crystal & space group & case & method & remark & result \\
\hline
Ge$_2$Bi$_2$Te$_5$ & Cm & - & PBEsol & - & mean nearest-neighbour (NN) distance of bismuth for a coordination number of 6 3.100 angstrom \\
Pb$_7$S$_6$Se & C2/m & - & PBE & - & Voigt–Reuss–Hill shear modulus 29.60 GPa; Young's modulus (Voigt–Reuss–Hill average) 74.58 GPa; ν$_H$ 0.260; longitudinal sound velocity v$_l$ (polycrystalline) 3.507 km/s; polycrystalline shear wave velocity 1.997 km/s \\
Na3Ag2F5 & Immm & (010) surface, 4.9 Å film & HSE06@PBE & - & electron affinity (EA) 3.20 eV \\
Pd2GeSi & Pmn21 & (100) surface, 7.0 Å film & r²SCAN & - & density of states within about 0.2 eV of the Fermi energy 0.338 states/eV per atom \\
Pd$_3$Sb$_2$Se$_2$ & C2/m & - & PW91 & doubtful: it includes the strain energy of another functional's geometry & formation energy from the elements -0.34 eV/atom \\
Ba$_2$CoMnO$_5$ & P4/mmm & - & PBE & doubtful & density of states within about 0.4 eV of the Fermi energy 0.498 states/eV per atom; near-E$_F$ spin polarization -51.73 % \\
NbP & I4$_1$md & (110) slab, 5.9 Å thick film & PBE & doubtful: it includes the strain energy of another functional's geometry & surface energy γ 2.13 J/m² \\
Ta$_{10}$Ge$_3$Si$_3$ & Fmm2 & neutral tantalum monovacancy (next to 2 Ge, 3 Si and 6 Ta), 32-atom host supercell & AM05 & - & density of states within about 0.4 eV of the Fermi energy 0.370 states/eV per atom \\
ScInN$_2$ & P3m1 & (11$\bar{2}$0) slab, 3.5 Å thick film & PBE & - & electron affinity (EA) 2.92 eV \\
SnGe2 & P3m1 & neutral Ge-on-Sn antisite (site 2 of 2), 24-atom cell, Sn-rich & PET-OMAD-S (machine-learned potential) & - & E$_{form}$ -0.10 eV \\
CaBaS2 & R-3m & (11-20) surface, 8.5 Å film & optB86b-vdW & - & electron affinity (EA) 2.13 eV \\
Mg2Si & Fm-3m & neutral Mg-on-Si antisite, 24-atom cell & PBEsol & - & average outward relaxation of the first-neighbor shell around the defect 0.094 angstrom; maximum host-atom displacement Δr$_{max}$ 0.094 angstrom \\
Hf4Se3Te5 & P3m1 & P substituting for Se (site 3 of 3), 16.7% P & PBE+D3(BJ) & - & unit-cell edge length a 3.794 angstrom; c-axis length 25.48 angstrom; ⟨d$_{NN}$⟩ (dopant site, 3-fold coordination) 2.558 angstrom; volume change per atom -2.006 % \\
wurtzite CuCl & P63mc & (11-20) surface, 5.6 Å film & LDA & - & ionization potential (IP) 5.60 eV \\
ZrS$_2$ & P6$_3$mc & two-dimensional structure, 1L & LDA & - & electron affinity (EA) 5.58 eV \\
GeBi$_2$Te$_4$ & R$\bar{3}$m & neutral germanium on the tellurium site (3-fold site), 28-atom host supercell & rev-vdW-DF2 & - & average outward relaxation of the first-neighbor shell around the defect -0.250 angstrom; maximum host-atom displacement Δr$_{max}$ 0.281 angstrom \\